the reaction CH2CH* → CH2* + CH* on Al-terminated Al3Ta(110) was studied in harmonic transition-state theory on r²SCAN+rVV10//rev-vdW-DF2 (remark: the same calculation in rev-vdW-DF2 missed its lab check on barriers), where its decadic logarithm of the forward rate coefficient in s⁻¹ at 200 °C equals 0.6, its decadic logarithm of the forward rate coefficient in s⁻¹ at 300 °C equals 2.7, its decadic logarithm of the forward rate coefficient in s⁻¹ at 400 °C equals 4.2 and its base-10 logarithm of the per-site reverse rate constant in s⁻¹ at 300 °C and unit coverages equals 3.6.
Within r²SCAN, a dangling bond of Ge3≡Ge• type near the Ge(001)/GeO2 interface (1.5 Å into the Ge from interface 2, total charge 0, reaction: Ge-H → bare Ge + H on a nearby anion) (remark: one path at one site in one model; only H's modes are counted; not checked against measurements) is found to have a ZPE(TS) − ZPE(initial state), H isotope of -0.077 eV, a zero-point energy contribution to the forward reaction barrier for deuterium of -0.054 eV, a ZPE(transition state) − ZPE(final state) for hydrogen of -0.149 eV, a zero-point shift of the backward barrier, ²H of -0.105 eV, a ΔZPE of reaction for H of 0.072 eV and a reaction-energy shift from zero-point motion for ²H of 0.051 eV.
Within r²SCAN with semicore states, an O atom (bonded to 1 In, 1 Ga and 1 Zn at 1.87 to 2.11 Å) in a-InGaZnO4 at a low density of 5.53 g/cm³ (defect-free, melt-quenched sample 4) (remark: such values missed their lab check; a learned potential made the glass) is found to have an oxygen-17 quadrupolar coupling C_Q of 5.16 MHz.
An In atom (neighbours O at 2.10, 2.10, 2.10, 2.13 and 2.24 Å; nearest metal Zn at 3.10 Å; 4.71 Å from the defect) at an O vacancy (charge +1; the missing O was bonded to 2 In and 1 Ga; nearest metals Ga at 1.7 Å, In at 2.1 Å, In at 2.4 Å, Ga at 3.4 Å and Zn at 3.5 Å) in a-In–Ga–Zn–O with cation ratio In:Ga:Zn = 3:1:2 was studied in LAK on r²SCAN geometries (remark: not checked against measurements; a learned potential made the glass; the isotropic part lacks core polarization; this form is never the stable one in HSE06), where its a_iso(¹¹⁵In) equals 103 MHz, its ¹¹⁵In hyperfine interaction along the principal axis of weakest coupling equals 98.0 MHz, its ¹¹⁵In HFCC (intermediate-magnitude principal component) equals 98.0 MHz and its A_max(¹¹⁵In) (hyperfine principal value of largest magnitude) equals 114 MHz.